First-principles data

compound & case & theory & remark & result \\
\hline
loss of one H atom from adsorbed CHNH$_{2}$ to the surface, forming CNH$_{2}$* and H*, on Si-terminated Mo$_{3}$Si(110) & - & r²SCAN+rVV10//rev-vdW-DF2 & not checked against measurements & ΔE$_{rxn}$ (species adsorbed separately) 0.61 eV \\
surface reaction C5H5* + O* → cyclo[CCHCHCHCH]* + OH* over Ru(10-11) & - & optB88-vdW//rev-vdW-DF2 & not checked against measurements & ΔE$_{rxn}$ (species adsorbed separately) 0.61 eV \\
(100)-(2×1) Si$_{0.5}$Ge$_{0.5}$ with one F on each dimer atom & etch step (*Ge)2(*SiF)GeF + F2(g) → (*Ge)2GeF2 + *SiF2 (F2 breaking the Ge-Si dimer bond), cell area 1.22 nm² & HSE06-D3(BJ)//r²SCAN+rVV10 & not checked against measurements; one random arrangement of the alloy & energy of reaction, separated reactants to product -7.49 eV \\
reaction Ir(cod)* → Ir* + cod* on Si-terminated IrSi(011) (axes b < a < c) & cod: 1,5-cyclooctadiene & optB88-vdW//rev-vdW-DF2 & this method puts whole depositions too far uphill & ΔE$_{rxn}$ (species adsorbed separately) 1.43 eV \\
reaction Ni(acac)* → Ni* + acac* on Al/Ni-terminated NiAl(110) precovered with 12.8 Al per nm² & 0.94 nm² cell, acac: acetylacetonate & RPBE//rev-vdW-DF2 & this method puts whole depositions too far uphill; an adsorbed state may be short-lived; the surface itself rearranges & ΔE$_{rxn}$ (species adsorbed separately) -0.77 eV \\
reaction cyclo[CH(Si)CHCHCHCH]* → (Cp)* + Si* on Sc/Si-terminated ScSi(010) (axes c < a < b) & - & optB88-vdW//rev-vdW-DF2 & not checked against measurements; the program warned about an electronic state & ΔE$_{rxn}$ (species adsorbed separately) -1.40 eV \\
the reaction CH2CHCH2* → CH2CH* + CH2* on Si-terminated NiSi2(111) & - & RPBE//rev-vdW-DF2 & not checked against measurements & ΔE$_{rxn}$ (species adsorbed separately) 0.71 eV \\
hydroxylated m-ZrO$_{2}$(-111) with 4.5 × 10¹⁴ bridging OH/cm² & reaction [C4H11O3P]* + Ru(tmm)(CO)3 → [C4H11O3P]Ru(tmm)(CO)2* + CO (Ru(tmm)(CO)3 = tricarbonyl(trimethylenemethane)ruthenium) at a full inhibitor layer of butylphosphonic acid (bound by BuPO3H2 + OH* → PC4H10O3* + H2O; 4.5 per nm²), supercell area of 1.33 nm² & rev-vdW-DF2//r²SCAN+rVV10 & not checked against measurements; the reference layer relaxed to a lower form; the separated products may be too high & overall reaction energy, separated reactants to separated products 2.18 eV \\
step RuCl4* + Al* → RuCl3* + AlCl* on RuAl(100) with Al termination & - & rev-vdW-DF2 & this method puts whole depositions too far uphill; a bond is so stretched that an adsorbate may be little more than its pieces & ΔE$_{rxn}$ (species adsorbed separately) -0.12 eV \\
reaction Mo(CH2CHCH2)Cp(CO)2* → Mo(CH2CHCH2)(CO)2* + (Cp)* on Mo(110) & - & r²SCAN+rVV10//rev-vdW-DF2 & this method puts whole depositions too far uphill & ΔE$_{rxn}$ (species adsorbed separately) -0.66 eV \\
native oxide of tungsten, modeled as amorphous WO$_{3}$ with 4.1 OH per nm² & reaction RuCpEt(CO)2 → Ru(C5H5)(CO)2* + Et* (RuCpEt(CO)2 = dicarbonyl(cyclopentadienyl)(ethyl)ruthenium), supercell area of 1.46 nm² & HSE06-D3(BJ)//r²SCAN+rVV10 & not checked against measurements; one patch of a glass that a learned potential made & reaction energy before product desorption, relative to the separated reactants 0.01 eV \\
amorphous Al2O3 with 7.2 OH per nm² & reaction [C5H7O2]* + Mo(C6H6)2 → [C5H7O2]Mo(C6H6)* + C6H6 at a full inhibitor layer of acetylacetone (enol) (bound by Hacac + OH* → C5H7O2* + H2O; 3.6 per nm²), 1.11 nm² cell & r²SCAN+rVV10 & not checked against measurements; a structure isn't fully relaxed; one patch of a glass that a learned potential made; the slab has a lower form & overall reaction energy, separated reactants to separated products 1.32 eV \\
Ta(N(CH$_{3}$)$_{2}$)* → Ta* + N(CH$_{3}$)$_{2}$* on the Al-terminated Al$_{3}$Ta(110) surface & - & optB88-vdW//rev-vdW-DF2 & this method puts whole depositions too far uphill & ΔE$_{rxn}$ (species adsorbed separately) 0.34 eV \\
clean W(110) & reaction Hf(NMe2)4 → C8H23HfN4* + H* (by C-H scission; Hf(NMe2)4 = tetrakis(dimethylamido)hafnium) at a full inhibitor layer of 3-hexyne (bound by hexyne → C6H9* + ½ H2; 3.4 per nm²), supercell area of 1.48 nm² & r²SCAN+rVV10 & not checked against measurements; a product has no bond to the surface, and might desorb & reaction energy before product desorption, relative to the separated reactants 0.12 eV \\
the reaction CH3CH* → CH2CH* + H* on Al-terminated θ-CuAl2(001) & - & r²SCAN+rVV10//rev-vdW-DF2 & not checked against measurements & ΔE$_{rxn}$ (species adsorbed separately) 0.34 eV \\
reaction (Cp)* → cyclo[CCHCHCHCH]* + H* on Si-terminated CoSi2(111) precovered with 2.0 Co(Cp) per nm² & A = 1.49 nm² & rev-vdW-DF2 & not checked against measurements & ΔE$_{rxn}$ (species adsorbed separately) -0.23 eV \\